At the G0W0@ωB97X-D3(BJ)//ωB97X-D3(BJ) level, gaseous C5Me5 (name: pentamethylcyclopentadienyl radical) (remark: not checked against measurements) shows a binding energy of occupied level 13 (counted from the highest, with levels of like energy grouped) of 15.2 eV, a binding energy of occupied level 14 (counted from the highest, with levels of like energy grouped) of 16.7 eV, a binding energy of occupied level 15 (counted from the highest, with levels of like energy grouped) of 19.2 eV, a binding energy of occupied level 16 (counted from the highest, with levels of like energy grouped) of 19.8 eV, a binding energy of occupied level 17 (counted from the highest, with levels of like energy grouped) of 22.4 eV and a binding energy of occupied level 18 (counted from the highest, with levels of like energy grouped) of 22.9 eV.
At the PBEsol level, cubic beryllium selenide (F-43m) shows a lattice constant a of 5.135 Å. In the lab, it shows a = 5.13 Å (sphalerite).
According to rev-vdW-DF2, the band of the Si-O stretch of O bonded to Al and Si (mixed with the Al-O stretch of O bonded to Al and Si; one mode per cell) at the reacting site after the step Al-O-H* + HfCl4 → Al-O-HfCl3* + HCl (earlier: AlMe3 monomer binds at O-H and loses Me as CH4, then H2O replaces the grafted group's Me with OH, releasing CH4 (twice)) on α-cristobalite SiO2(101) surface with 4.9 single silanol groups per nm² (1.6 nm² cell) (remark: the product may have lower forms) has a mean length of the stretching bonds of 1.599 Å.
At the r2SCAN level, an O atom (bonded to 2 Ga and 1 Zn; 3.48 Å from the defect) at interstitial H (charge -1; as H on metal; nearest metals Ga at 1.6 Å, Ga at 1.6 Å, Ga at 2.9 Å, Ga at 3.0 Å and Ga at 3.3 Å) in a-GaZnO (Ga:Zn = 5:1) (remark: not checked against measurements; a learned potential made the glass; usually not the lowest form at this charge; without the cell's charged background, about 0.2 eV higher per unit of positive charge; with the core hole its sign may differ) shows an initial-state O 1s binding-energy shift (relative to its element's mean in the defect-free film) of 0.02 eV and an initial-state O 1s binding-energy shift (relative to the same atom without the defect) of 0.34 eV.
At the r²SCAN+rVV10 level, HfO2 in the orthorhombic Pbcn structure with 6.25% Al and 6.25% Ta substitution on the cation sublattice (clamped to the polar phase's (001) plane at -2% biaxial strain, in its own lowest orientation, one quasi-random Hf28Al2Ta2O64 cell) (remark: not checked against measurements) shows an energy relative to the polar Pca21 film of -10.5 meV per formula unit.
According to r²SCAN on HSE06 geometries, Se on a lattice site in diamond (carbon) (charge -1, spin 1/2, about Cs symmetry, nucleus: C with 4 C at 1.52 to 1.56 Å, 2.54 Å from the atom with the most spin) (remark: this charge is never the stable one; probably depends on the cell's size; in a test radical the isotropic part was over 25% off the all-electron value) has an isotropic ¹³C hyperfine coupling a of 38.6 MHz and an axial ¹³C hyperfine coupling b (A∥ = a + 2b) of 0.57 MHz.
According to DD-r²SCAN, Mn on Si's site in Si2N2O (Cmc21) (net spin 2 μB at charge +1 and 3 μB at charge 0) (remark: such values missed their lab check) has a relaxation energy (charge +1, from the geometry of charge 0) of 0.95 eV, a Huang Rhys factor (charge +1, from the geometry of charge 0) of 17, an effective phonon energy (charge +1, along the +1/0 configuration coordinate) of 48 meV, a relaxation energy (charge 0, from the geometry of charge +1) of 1.06 eV, a Huang Rhys factor (charge 0, from the geometry of charge +1) of 19 and an effective phonon energy (charge 0, along the +1/0 configuration coordinate) of 49 meV.
According to RPBE//rev-vdW-DF2, MoF5* → MoF4* + F* on Mo(110) already carrying 10.7 × 10¹⁴ CO/cm² (1.12 nm² cell) (remark: it binds differently on the clean surface) has an energy of the transition state less that on the clean surface, both relative to the gas of 3.41 eV.
At the B3LYP-D4/C-PCM level, the oxidative reaction of CH3C(O)OOH with the Ge–Ge linkage of Ge(GeH3)(OH)F–GeH3 (a molecular model of germanium) in aqueous medium (3 further explicit waters, etchant at 1 mol/L, multistep oxidation) (remark: this method missed its lab check; B3LYP-D4 and ωB97M-V disagree, so the saddle may be misplaced; ωB97M-V's barriers for Ge and SiGe are far above those from measured etch rates) shows a Gibbs energy rise at 25 °C (between the two points that set ωB97M-V's barrier) of 73.4 kJ/mol.
At the HSE06 on r²SCAN geometries level, a Ga atom (bonded to 4 O; 2.30 Å from the defect) at interstitial H (charge +1; as a hydroxyl; nearest metals Ga at 2.3 Å, Zn at 2.4 Å, Zn at 2.5 Å, Ga at 2.7 Å and Ga at 2.8 Å) in a-GaZnO (Ga:Zn = 1:1) (remark: such values missed their lab check; a learned potential made the glass; the sign means little, as η is near 1) shows a quadrupole coupling C_Q of ⁷¹Ga of 13.6 MHz.
At the r2SCAN level, Sc-doped polar orthorhombic ZrO2 (Pca2₁) with Sc on 12.5% of cation sites and charge-compensating vacancies on 3.12% of O sites ((001) film at 0% biaxial strain, one quasi-random Zr28Sc4O62 cell, single domain, axis 1 the long one and 3 along the polarization as counted from fluorite) (remark: not checked against measurements; functionals disagree widely) shows a piezoelectric constant e33 of -0.55 C/m².
At the ωB97M-V/SMD//B3LYP-D4 level, the wet-etch step in which aqueous F⁻ breaks the Si-Br bond of Si(SiH3)3-Br (a model cluster for silicon previously etched with a halogen) (4 further explicit waters, etchant at 1 mol/L, associative path) (remark: this method missed its lab check; rough, as its top isn't a saddle) shows a Gibbs energy barrier at 25 °C (largest rise from the reactants or any minimum reached first) of 22.2 kJ/mol, a log10 of the Eyring rate per bond in s⁻¹ (25 °C, 1 mol/L of etchant) of 8.9 and a log10 of the second-order Eyring rate constant per bond in L mol⁻¹ s⁻¹ (25 °C, dilute limit) of 8.9.
According to harmonic transition-state theory on r²SCAN+rVV10//rev-vdW-DF2, the reaction Ru(CO)4* → Ru(CO)3* + CO* on Al-terminated RuAl(100) precovered with 5.6 CH3 per nm² (1.07 nm² cell) (remark: the same calculation in rev-vdW-DF2 missed its lab check on clean surfaces' barriers; the layer rearranges into a higher form than its reference, and a lower one may exist; may be too fast, as any rise to the separated fragments isn't counted) has a log10 of the forward rate constant in s⁻¹ (200 °C) of 11.8, a log10 of the forward rate constant in s⁻¹ (300 °C) of 11.9, a log10 of the forward rate constant in s⁻¹ (400 °C) of 12.1 and a log10 of the reaction probability per collision from the gas (300 °C, if the layer doesn't block it) of 0.0.
According to r²SCAN+rVV10//rev-vdW-DF2, H2O2* → OOH* + H* on Ir(111) already carrying 2.9 × 10¹⁴ PF3/cm² (1.03 nm² cell) (remark: the same calculation in rev-vdW-DF2 missed its lab check on clean surfaces' barriers; a reactant or product has no intact minimum; further bonds break past the saddle) has an activation barrier from the adsorbed reactant of 0.67 eV and an energy of the transition state less that on the clean surface, both relative to the gas of 0.02 eV.
At the r2SCAN level, Nb on B's site in cubic BAs (F-43m) shows a Bader charge of the Nb atom (defect charge +2) of 1.32 e, a Bader charge of the Nb atom (defect charge +1) of 1.24 e, a Bader charge of the Nb atom (defect charge -1) of 1.07 e and a Bader charge of the Nb atom (defect charge -2) of 1.00 e.
At the r²SCAN+rVV10//rev-vdW-DF2 level, the reaction Si2Cl6* → 2 SiCl3* on Ni/Si-terminated NiSi(111) precovered with 7.8 Ni per nm² (1.16 nm² cell) (remark: the same calculation in rev-vdW-DF2 missed its lab check on clean surfaces' barriers; the path may rise further; only an estimate, as no saddle converged; the top lies below the separated reactants or products) shows an energy of the transition state relative to the gas-phase reactant of -1.56 eV.
According to DD-r²SCAN, B incorporated on the Si sublattice neighboring Al incorporated on the Si sublattice in beta-silicon nitride (in its lowest form at each charge) (remark: the supercell may bias an open shell's anisotropy; not checked against measurements) has a slope of the formation energy with tensile biaxial strain in the (001) plane (charge -1, Fermi level at the valence band top) of 23 meV/%, a slope of the formation energy with tensile strain under uniaxial stress along [100] (charge -1, Fermi level at the valence band top, minimum over orientations) of -10 meV/% and a slope of the formation energy with tensile strain under uniaxial stress along [100] (charge -1, Fermi level at the valence band top, maximum over orientations) of 30 meV/%.
At the RPBE//r²SCAN+rVV10 level, 1.9 Cl/nm² adsorbed on the initially bare 4H-SiC (11-20) surface (1.07 nm² cell) (remark: r2SCAN+rVV10 missed its lab check on level shifts) shows a shift of the vacuum level from the unmodified surface (against the potential deep in the slab) of 0.31 eV.
According to HISS, near-interfacial oxygen vacancy in the Si2N2O/Si(001) system (0.3 Å into the amorphous Si2N2O from interface 1, at a site bonded to 2 Si) (remark: one site in one model; includes a wider rearrangement of the stack; the carrier is trapped on other atoms nearby; not converged with the cell's size; the same calculation in HSE06 missed its lab check) has an effective correlation energy U (charge +1) of -0.36 eV.
At the harmonic transition-state theory on r²SCAN+rVV10//rev-vdW-DF2 level, the reaction Si3H8* → SiH3SiHSiH3* + H* on Si-terminated PtSi(011) (axes b < a < c) precovered with 3.8 CH2CHCH2 per nm² (1.58 nm² cell) (remark: the same calculation in rev-vdW-DF2 missed its lab check on clean surfaces' barriers) shows a log10 of the forward rate constant in s⁻¹ (200 °C) of -1.2, a log10 of the forward rate constant in s⁻¹ (300 °C) of 0.9, a log10 of the forward rate constant in s⁻¹ (400 °C) of 2.4, a log10 of the backward rate constant in s⁻¹ (300 °C, per site at unit coverages) of -2.4 and a log10 of the reaction probability per collision from the gas (300 °C, if the layer doesn't block it) of -11.8.
At the LAK on r²SCAN geometries level, an In atom (neighbours O at 2.04, 2.14, 2.28, 2.41 and 2.58 Å; H at 1.78 Å; nearest metal In at 3.14 Å; 1.78 Å from the defect) at an O vacancy with one H 3.6 Å away (charge -1; as H on metal; the missing O was bonded to 2 In and 1 Zn; the metals nearest to the vacant site are Zn at 1.4 Å, Ga at 1.5 Å, In at 2.4 Å, Zn at 2.9 Å and Zn at 3.5 Å) in amorphous InGaZnO4 (cooled at 3 K/ps) (remark: such values missed their lab check, which had only other elements; a learned potential made the glass; metals trap two of the electrons, and in HSE06 such forms are almost never as stable as charge +1) shows a quadrupole coupling C_Q of ¹¹⁵In of -325 MHz and a field-gradient asymmetry η of 0.81.
According to transition-state theory on r²SCAN+rVV10, the reaction Si-O + NH3 → Si-NH2 + H-O of one molecule with one Si-O bond in CaMgSi2O6 glass (at one 1.7 Å bond picked for a low transition state, with the attacked Si bonded to 5 O, and the leaving O to 2 Si at an angle of 126° to the bond) (remark: not checked against measurements; a learned potential made the glass; other bonds change too; the search is unsure in glasses with a metal; includes the molecule's move from another atom, where it may react more easily; rough, as the saddle's unstable mode wasn't resolved; no tunnelling or back reaction) has a log10 of the rate constant in s⁻¹ (once the molecule is beside the bond, 400 °C) of 8.5 and a log10 of the rate constant in s⁻¹ (once the molecule is beside the bond, 900 °C) of 10.3.
At the r2SCAN level, Be at the Mo(001)/TiN(001) coincidence interface (one solute atom per 0.79 nm², matched at 8:9 surface cells, rotated by 45°, TiN strained by -0.7% and -0.7%) (remark: this method missed its lab check; an idealized interface, with no sites tried inside the TiN) shows a Rice-Wang change in the work of separation per solute atom (negative if embrittling) (solute on the TiN fracture surface) of 3.27 eV and a change in the work of separation per area (solute on the TiN fracture surface) of 0.66 J/m².
According to rev-vdW-DF2, Ru(C6H6)(tmm) adsorbed on Ru(0001) precovered with 10.1 O per nm² (1.59 nm² cell, tmm: trimethylenemethane) (remark: this method missed its lab check on clean surfaces) has an adsorption energy (negative if bound) of -1.06 eV and a change in adsorption energy from the clean surface (positive if weaker) of 0.68 eV.